DFT results

PdPt3Ge2Si2 in Pm by PBEsol => mean Pt–neighbor distance (10 nearest neighbors) 2.701 Å, mean Pd–neighbor distance (10 nearest neighbors) 2.691 Å
Co4IrPtNi2Si8 in Cm by PBEsol => mean Pt–neighbor distance (10 nearest neighbors) 2.570 Å, mean Ir–neighbor distance (10 nearest neighbors) 2.548 Å
Pd3PtGe2Si2 in Pm by PBEsol => mean Pt–neighbor distance (10 nearest neighbors) 2.690 Å, mean Pd–neighbor distance (10 nearest neighbors) 2.690 Å
Pd2Pt2GeSi3 in Pm by PBEsol => mean Pt–neighbor distance (10 nearest neighbors) 2.672 Å, mean Pd–neighbor distance (10 nearest neighbors) 2.675 Å